Computed values

Compound & Space group & Method & Result \\
\hline
C15 CaNi2 & Fd-3m & DFT-r2SCAN & solar-weighted absorptance of a planar surface 39 %; localised surface plasmon Q factor (−ε_1/ε_2) for 633 nm light 0.43; R(633 nm) 60 %; visible light transmittance of a film 10 nm thick 32 %; polarization-dependent reflectance difference (633 nm) 0 points; mean imaginary relative permittivity ε″ due to interband transitions in the 800–2500 nm range 42.5 \\
ScCoSr2PO3 & P4/nmm, tetragonal & DFT-r2SCAN & solar-weighted absorptance of a planar surface 74 %; localised surface plasmon Q factor (−ε_1/ε_2) for 633 nm light 0.00; R(633 nm) 24 %; visible light transmittance of a film 10 nm thick 66 %; polarization-dependent reflectance difference (633 nm) 8 points; ratio of the two largest principal plasma energies (smaller/larger) 1 \\
LiBiSb2 & P-3m1 & DFT-r2SCAN & solar-weighted absorptance of a planar surface 5 %; localised surface plasmon Q factor (−ε_1/ε_2) for 350 nm light 6.35; R(350 nm) 90 %; visible light transmittance of a film 10 nm thick 31 %; polarization-dependent reflectance difference (350 nm) 1 points \\
PtMoSi & Pnma, orthorhombic & DFT-r2SCAN & solar-weighted absorptance of a planar surface 46 %; localised surface plasmon Q factor (−ε_1/ε_2) for 633 nm light 0.00; R(633 nm) 55 %; visible light transmittance of a film 10 nm thick 19 % \\
Tl5O2 & P-3m1, trigonal & DFT-r2SCAN & solar-weighted absorptance of a planar surface 58 %; localised surface plasmon Q factor (−ε_1/ε_2) for 633 nm light 0.00; R(633 nm) 31 %; visible light transmittance of a film 10 nm thick 38 % \\
Zn3AuMg2 & P6_3/mmc, hexagonal & DFT-r2SCAN & solar-weighted absorptance of a planar surface 25 %; localised surface plasmon Q factor (−ε_1/ε_2) for 250 nm light 1.44; R(250 nm) 65 %; visible light transmittance of a film 10 nm thick 18 % \\
InPdCa2 & Fm-3m, cubic & DFT-r2SCAN & solar-weighted absorptance of a planar surface 29 %; localised surface plasmon Q factor (−ε_1/ε_2) for 555 nm light 1.55; R(555 nm) 65 %; visible light transmittance of a film 10 nm thick 67 %; polarization-dependent reflectance difference (555 nm) 0 points \\
Pd3Na8As & R-3m, rhombohedral & DFT-r2SCAN & solar-weighted absorptance of a planar surface 48 %; localised surface plasmon Q factor (−ε_1/ε_2) for 633 nm light 0.09; R(633 nm) 42 %; visible light transmittance of a film 10 nm thick 46 %; polarization-dependent reflectance difference (633 nm) 12 points; ratio of the two largest principal plasma energies (smaller/larger) 1 \\
Tl3Sr & Pm-3m, cubic & DFT-r2SCAN & solar-weighted absorptance of a planar surface 15 %; localised surface plasmon Q factor (−ε_1/ε_2) for 633 nm light 2.94; R(633 nm) 87 %; luminous transmittance T_lum at a film thickness of 10 nm 40 % \\
CuHfSi & Pnma, orthorhombic & DFT-r2SCAN & solar-weighted absorptance of a planar surface 49 %; localised surface plasmon Q factor (−ε_1/ε_2) for 633 nm light 0.00; R(633 nm) 48 %; polarization-dependent reflectance difference (633 nm) 6 points; ratio of the two largest principal plasma energies (smaller/larger) 0.77 \\
ThCu2Si2 & I4/mmm & DFT-r2SCAN & solar-weighted absorptance of a planar surface 46 %; localised surface plasmon Q factor (−ε_1/ε_2) for 633 nm light 0.00; R(633 nm) 49 %; polarization-dependent reflectance difference (633 nm) 13 points; ratio of the two largest principal plasma energies (smaller/larger) 1 \\
Sn4Sb5Te3 & P-3m1, trigonal & r2SCAN+rVV10 & solar-weighted absorptance of a planar surface 18 %; localised surface plasmon Q factor (−ε_1/ε_2) for 633 nm light 1.36; R(633 nm) 82 %; visible light transmittance of a film 10 nm thick 16 %; polarization-dependent reflectance difference (633 nm) 2 points; mean imaginary relative permittivity ε″ due to interband transitions in the 800–2500 nm range 109.6 \\
beta-USi2 & P6/mmm & DFT-r2SCAN & solar-weighted absorptance of a planar surface 40 %; localised surface plasmon Q factor (−ε_1/ε_2) for 633 nm light 0.11; R(633 nm) 57 %; polarization-dependent reflectance difference (633 nm) 12 points; ratio of the two largest principal plasma energies (smaller/larger) 0.53 \\
Al3MgCa2 & P6_3/mmc, hexagonal & DFT-r2SCAN & solar-weighted absorptance of a planar surface 33 %; localised surface plasmon Q factor (−ε_1/ε_2) for 300 nm light 0.78; R(300 nm) 57 %; visible light transmittance of a film 10 nm thick 24 %; polarization-dependent reflectance difference (300 nm) 10 points; ratio of the two largest principal plasma energies (smaller/larger) 1 \\
cubic Laves phase Pt2Y & - & DFT-r2SCAN & solar-weighted absorptance of a planar surface 40 %; localised surface plasmon Q factor (−ε_1/ε_2) for 633 nm light 0.00; R(633 nm) 59 %; visible light transmittance of a film 10 nm thick 12 % \\
Sn4RhLiNa2 & P4/mmm, tetragonal & r2SCAN+rVV10 & solar-weighted absorptance of a planar surface 43 %; localised surface plasmon Q factor (−ε_1/ε_2) for 633 nm light 0.23; R(633 nm) 59 %; visible light transmittance of a film 10 nm thick 27 %; polarization-dependent reflectance difference (633 nm) 22 points; ratio of the two largest principal plasma energies (smaller/larger) 1 \\